{"compound": "hexagonal tantalum chromium aluminum carbide TaCrAlC", "space_group": "P-6m2", "system": "(11-20) slab, 7.4 Å film", "method": "N12", "remark": "doubtful", "work function [eV]": 3.5}